r²SCAN predicts that Ba3Sr2Cr5O14 (P-3m1) has a largest local spin magnetic moment μ_spin of 2.740 μ_B.

r²SCAN predicts that Li4Mn3NiO8 (C2/m) has a largest local spin magnetic moment μ_spin of 3.720 μ_B.

HSE06 predicts that Mn2O7P2 (P21/c) (+0.8% biaxial strain in the (001) plane) (remark: not the ground state) has a largest local spin magnetic moment μ_spin of 4.607 μ_B.

PBE+U gives Cr3Na2O8Ta (R-3m) a largest local spin magnetic moment μ_spin of 2.990 μ_B.